Simulation summary

When ZB AlN containing 12.5% calcium and 12.5% germanium (cation basis) (relaxed lattice parameters and positions (zero stress), one Al36Ca6Ge6N48 SQS, no configurational averaging) is calculated with DFT-LDA (remark: not checked against measurements), the ΔE vs. wurtzite (B4) is 29.4 meV per formula unit.

We ran GGA-PBEsol on B1-phase Zn0.67Mg0.33O with Y occupying 8.33% of the cation sites and 4.17% of the cation sites vacant for charge compensation (relaxed lattice parameters and positions (zero stress), one Zn26Mg16Y4O48 SQS, no configurational averaging) (remark: the same calculation in r2SCAN+rVV10 missed its lab check) and found that its ΔE vs. wurtzite (B4) is 1.8 meV per formula unit.